{"compound": "CCF3 adsorbed on Ir(111) already carrying 5.8 O adatoms per square nanometre", "system": "surface cell area 1.03 nm²", "method": "RPBE//rev-vdW-DF2", "remark": "the same calculation in rev-vdW-DF2 missed its lab check on clean surfaces", "ΔEf (vs. CH4(g), HF(g), H2(g)) [eV]": 4.44, "change in adsorption energy relative to the clean surface (positive = weaker binding) [eV]": 0.55}
{"compound": "RuHCl(CO)3(ads) on RuAl(110) with Al/Ru termination", "method": "optB88-vdW//rev-vdW-DF2", "remark": "the same calculation in rev-vdW-DF2 missed its lab check", "formation energy relative to Ru(s), CH4(g), H2O(g), HCl(g) and H2(g) [eV]": 1.63}
{"compound": "NH2* on Rh(111) bearing 2.5 pre-adsorbed N,N′-dimethylacetamidinate (Me-amd) ligands per nm²", "system": "1.57 nm² cell, Me-amd: N,N'-dimethylacetamidinate", "method": "rev-vdW-DF2", "remark": "this method missed its lab check on clean surfaces", "formation energy referenced to gas-phase NH3 and H2 [eV]": -0.34}
{"compound": "fluorine incorporated in place of oxygen in the amorphous InGaZnO4 network", "system": "O site originally coordinated by Ga (1.86 Å), Zn (1.97 Å) and In (2.21 Å), EF at the CBM, referenced to ½F2 and ½O2", "method": "HSE06 (relaxed in HSE06)", "remark": "a learned potential made the glass; not checked against measurements; one site in one model; includes a lasting rearrangement of the glass", "E_form, charge state +1 [eV]": -0.70}